Calculated properties

Q: What does LDA on r²SCAN+rVV10 geometries give for a free-standing (010) slab of monoclinic (P21/c) ZrO2 with 3 cation layers (bare) (remark: not checked against measurements; it may have no barrier to the lower form; only metastable)?
A: The surface energy per unit area (mean of both faces) is 2.2 J/m2, the E − E(bulk monoclinic P21/c) is 1221.3 meV per cation and the unsigned vacuum potential jump ΔV_vac between opposite faces is 0.00 eV.